Calculated properties

According to rVV10, ZrSe3 [P21/m] (+3% biaxial strain in the (001) plane, other dimensions held) has an energy relative to the unstrained cell of 15.99 meV/atom and a mean in-plane stress, positive in tension of 3.205 GPa.
At the SevenNet-0 (machine-learned potential) level, tetragonal Sr3PbTe4 [P4/mmm] shows a bulk modulus of 31 GPa.
According to r2SCAN, orthorhombic Sr3SSe2 [Immm] has a bulk modulus of 47 GPa.
According to DD-r2SCANH, triclinic MgBeSn2P2As2 [P1] (+3% isotropic strain within the (001) plane) has a computed band gap of 1.4 eV.
At the OFR2 level, InSnSb [P3m1] shows a formation energy of 0.0 eV/atom.
At the PBEsol level, rutile VO2 [P4_2/mnm] (-0.75% isotropic strain within the (110) plane) shows a lowest optical phonon at the zone centre (negative if imaginary) of -224.8 cm⁻¹.
At the r2SCAN level, cubic Mg3InN [Pm-3m] shows a formation energy of -0.5 eV/atom.
According to PET-OMat-S (machine-learned potential), rhombohedral Sc4Au3In [R-3m] (+1% isotropic strain within the (10-10) plane) (remark: without LO-TO splitting) has a highest zone-center phonon frequency of 208 cm-1.
According to r2SCAN+SOC, tetragonal CrNi [P4/mmm] has a density of states within about 0.2 eV of the Fermi level of 1.217 states/eV per atom.
According to r2SCAN, trigonal ordered Si0.5Ge0.5 [P-3m1] has a computed smallest direct gap of 0.404 eV.
According to LDA, monoclinic ordered Ta0.5Nb0.5PtS3Se [Cm] has a computed band gap of 0.0 eV.
According to PBEsol, tetragonal NaCd2AlS4 [I-42m] has an elastic constant C13 of 45.66 GPa, an elastic constant C33 of 49.01 GPa, an elastic constant C44 of 24.53 GPa, a Poisson's ratio (Hill average) of 0.362, a longitudinal speed of sound in a polycrystal of 4.477 km/s and a transverse speed of sound in a polycrystal of 2.081 km/s.
At the rev-vdW-DF2 level, trigonal TcNiPdSe6 [P312] (remark: doubtful) shows a volume of 19 Å³/atom.
According to HSE06, tetragonal Zr3PdZn2 [P4mm] has a density of states within about 0.2 eV of the Fermi level of 0.557 states/eV per atom.
According to r2SCAN, tetragonal ZrNi2P2 [I4/mmm] (-0.5% isotropic strain within the (100) plane) (remark: without LO-TO splitting) has a highest zone-center phonon frequency of 458 cm-1.
At the PET-MAD-S 1.6 (machine-learned potential) level, orthorhombic ZrZn5 [Cmmm] shows a volume of 16 Å³/atom.